HfSiC2(11-20) surface (space group #160), film thickness 5.0 Å by RPBE → VBM depth below vacuum 3.55 eV
MoSeTe (space group #186), two-dimensional crystal, 1-layer by PBE+D3(BJ) (remark: doubtful) → VBM depth below vacuum 4.74 eV